Task: estimate the r2SCAN result for FeSiB in Cmcm.
Answer: largest local moment 2.49 Bohr magnetons, volume magnetization μ$_{0M}$ 0.96 T, magnitude of the spin polarization at the Fermi level 28 % and energy of the lowest non-ferromagnetic order relative to the ferromagnetic state 86 meV per magnetic atom

Task: estimate the r2SCAN+rVV10 result for Ag$_{2}$ZnSiTe$_{4}$ in I-4.
Answer: crystal density 5.80 g/cm³, energy above the convex hull of competing phases 0 meV per atom and cohesive energy of the solid 3.05 eV atom⁻¹